Simulation summary

formula & space group & system & theory & remark & result \\
\hline
CdGeBr$_{4}$ & C2/m & - & GLLB-SC & doubtful & directional harmonic mean hole mass ⟨1/m$_{h}$*⟩⁻¹ 1.375 m0 \\
WPd$_{2}$Ag & P4/mmm & - & HSE12s & - & computed band gap 0.00 eV \\
BaTaRuAs2 & I-4m2 & - & r2SCAN meta-GGA & - & a-axis lattice constant 3.974 Å; lattice constant c 14.18 Å \\
HfFe6Ga6 & Immm & neutral Ga vacancy (site 2 of 3), 26-atom cell, from the pure elements & DFT (PBEsol) & - & E$_{form}$ 2.65 eV \\
B$_{5}$N$_{3}$PAs & Imm2 & Se substitutional on P (SeP), 1 in 5 & r2SCAN meta-GGA & - & a-axis lattice constant 2.868 Å; cell parameter along the b axis 2.873 Å; lattice constant c 20.36 Å; mean distance between the dopant and its 4 nearest neighbours 1.964 Å; atomic volume change ΔΩ/Ω$_{0}$ 0.776 % \\
V3Cr4 & R3m & (11-20) surface, 8.1 Å film & r2SCAN meta-GGA & - & average nearest-neighbor distance ⟨d$_{NN}$⟩ 2.398 Å; separation of the film's two opposite outermost atomic planes 6.136 Å; shortest interatomic distance 2.354 Å \\
MgLa$_{4}$Zn & P4/mmm & neutral Mg-on-Zn antisite defect (MgZn), 24-atom cell, from the pure elements & DFT (PBEsol) & - & E$_{form}$ 0.52 eV \\
WPt$_{2}$(001) surface & Cmcm & 4.5 Å film & WC & - & WF 5.21 eV \\
Ni$_{2}$Al$_{9}$ & P2$_{1}$/c & - & SG4 & - & electronic DOS in a window of about ±0.4 eV centered on the Fermi energy 0.332 states/eV per atom \\
Cr$_{5}$Rh & P4/mmm & Mn substitutional on Cr (MnCr) (13-fold site), 1 in 20 & DFT (PBEsol) & doubtful & electronic DOS in a window of about ±0.4 eV centered on the Fermi energy 1.042 states/eV per atom; DOS spin polarization near E$_{F}$ 14.93 %; net magnetic moment of the simulation cell (spin only) 8.29 μ_B; largest single-site spin moment (m$_{max}$) 2.264 μ_B \\
SrGeN2 & P21/c & - & DFT (PBEsol) & doubtful & directional harmonic mean hole mass ⟨1/m$_{h}$*⟩⁻¹ 1.773 m0 \\
Rh$_{5}$Pd(110) surface & P4/mmm & 7.6 Å film & optPBE-vdW & - & WF 5.32 eV \\
TaV$_{2}$Co$_{5}$(100) surface & I4/mmm & 7.2 Å film & DFT (PBEsol) & - & surface energy per unit area 3.28 J/m^2 \\
Ti3Zn3N & Fd-3m & V substituting for Ti, 1 in 12 & HSE06 hybrid DFT & - & substitution energy 0.55 eV \\
Be$_{3}$ZnSeTe$_{3}$ & Pmm2 & - & DFT (PBEsol) & - & density 5.208 g/cm³; average nearest-neighbor distance ⟨d$_{NN}$⟩ 2.377 Å; a-axis lattice constant 3.963 Å; cell parameter along the b axis 7.987 Å; lattice constant c 5.581 Å; average distance from Be to its 4 nearest neighbors 2.391 Å \\
ScPS$_{4}$ & P-1 & isolated sheet, 1 layer & HSE06+D3 & - & computed band gap 3.06 eV \\